Compound & Case & Theory & Mean bond length ⟨r⟩ of the stretching bonds [Å] & Cartesian spring constant between the bonded atoms along the internuclear axis [eV/Å²] \\
\hline
(101)-oriented alpha-cristobalite SiO$_2$ with 4.9 Q3 Si-OH surface sites per nm² & band of the C-C stretch of CH bonded to two C and Ru (the lower in wavenumber of 2 such; one mode per cell) at the reacting site before the step O-Ru(C5H5)(CO)2* + H2O → O-Ru(OH)(CO)2* + CpH (earlier: RuCpEt(CO)2 binds at O-H and loses Et as C2H6), supercell cross-section 1.6 nm² & r2SCAN+rVV10 & 1.426 & 28.0 \\